Calculated properties

Formula & Symmetry & Functional & ΔEf [eV/atom] \\
\hline
tetragonal CoCu3 & I4/mmm, no. 139 & r2SCAN & 0.12 \\